Fe2Ni5Rh (Pbam); r2SCAN meta-GGA; first-neighbor distance r(Fe–Ni): 2.47 Å; shortest Ni–Ni bond length: 2.48 Å; first-neighbor distance r(Ni–Rh): 2.54 Å
sigma-Nb2Al; r2SCAN meta-GGA; shortest Nb–Nb bond length: 2.55 Å; shortest Al–Al bond length: 2.69 Å
hexagonal Zr4Ga3 (P6/mmm); r2SCAN meta-GGA; shortest Zr–Zr bond length: 2.56 Å; shortest Ga–Ga bond length: 2.70 Å; first-neighbor distance r(Zr–Ga): 3.03 Å
monoclinic LaPr2NdN4 (P2/m); r2SCAN meta-GGA; first-neighbor distance r(Nd–N): 2.60 Å; first-neighbor distance r(Pr–N): 2.60 Å; first-neighbor distance r(La–N): 2.62 Å
Hf4VSn3 (I4/mcm); r2SCAN meta-GGA; shortest Sn–Sn bond length: 2.76 Å; shortest V–V bond length: 2.76 Å; first-neighbor distance r(V–Sn): 2.81 Å; first-neighbor distance r(Hf–Sn): 2.92 Å
hexagonal Sc3Ir2In4 (P-6); r2SCAN meta-GGA; first-neighbor distance r(Ir–In): 2.73 Å; first-neighbor distance r(Sc–Ir): 2.76 Å; shortest In–In bond length: 2.85 Å
rhombohedral CaLa2Ag2Al7 (R-3m); r2SCAN meta-GGA; first-neighbor distance r(Ag–Al): 2.69 Å; shortest Al–Al bond length: 2.78 Å; first-neighbor distance r(Ca–Ag): 3.28 Å; first-neighbor distance r(La–Al): 3.30 Å
monoclinic ordered Sr3Sb1.5P0.5 (P21/c); r2SCAN+rVV10; first-neighbor distance r(Sr–P): 2.97 Å; first-neighbor distance r(Sr–Sb): 3.19 Å
monoclinic LaZnB5O10 (P21/c); r2SCAN meta-GGA; first-neighbor distance r(B–O): 1.34 Å; first-neighbor distance r(Zn–O): 2.05 Å; first-neighbor distance r(La–O): 2.37 Å
tetragonal TbNi2Sb2 (P4/nmm); r2SCAN meta-GGA; first-neighbor distance r(Ni–Sb): 2.45 Å; first-neighbor distance r(Tb–Ni): 3.20 Å
tetragonal BaPtN (P42/mmc); r2SCAN meta-GGA; first-neighbor distance r(Pt–N): 1.93 Å; first-neighbor distance r(Ba–N): 2.86 Å
Sc4MgCo (F-43m); r2SCAN meta-GGA; first-neighbor distance r(Sc–Co): 2.58 Å; shortest Mg–Mg bond length: 2.90 Å; first-neighbor distance r(Sc–Mg): 3.04 Å
RbLi2CeBr6 (R-3); r2SCAN+U; first-neighbor distance r(Li–Br): 2.74 Å; first-neighbor distance r(Ce–Br): 2.92 Å; first-neighbor distance r(Rb–Br): 3.46 Å
C5H5Ag2Cl2NS (P21/c); r2SCAN+rVV10; first-neighbor distance r(N–H): 1.03 Å; first-neighbor distance r(C–H): 1.08 Å; shortest C–C bond length: 1.37 Å; first-neighbor distance r(C–S): 1.73 Å; first-neighbor distance r(H–Cl): 2.22 Å; first-neighbor distance r(Ag–S): 2.46 Å
monoclinic NiGa2S4 (C2); r2SCAN meta-GGA; first-neighbor distance r(Ni–S): 2.26 Å; first-neighbor distance r(Ga–S): 2.28 Å
orthorhombic Mg3AgZn2 (Cmmm); r2SCAN meta-GGA; first-neighbor distance r(Mg–Zn): 2.82 Å; first-neighbor distance r(Mg–Ag): 2.84 Å